First-principles data

We ran hybrid DFT (HSE06) on Ca on Al's site next to Ca on Al's site in alpha-Al2O3 (R-3c) and found that its binding energy of the complex (positive means attraction) for Ca_Al[0] + Ca_Al[0] -> (Ca_Al-Ca_Al)[0] is 0.94 eV, its binding energy of the complex (positive means attraction) for Ca_Al[1-] + Ca_Al[0] -> (Ca_Al-Ca_Al)[1-] is 0.44 eV and its binding energy of the complex (positive means attraction) for Ca_Al[1-] + Ca_Al[1-] -> (Ca_Al-Ca_Al)[2-] is -0.41 eV.
We ran r2SCAN with HSE06 band edges on a H interstitial (Hᵢ) in Ge(SeO₃)₂ (P2₁/c) and found that its ZPL energy for hole capture by the 0 charge state is 3.21 eV, its relaxation energy E_rel (hole capture, initial charge 0) is 1.59 eV, its PL peak position for radiative hole capture by the 0 charge state is 1.63 eV and its photoluminescence linewidth at 300 K for recombination of a valence-band hole with the defect in charge state 0 is 0.76 eV.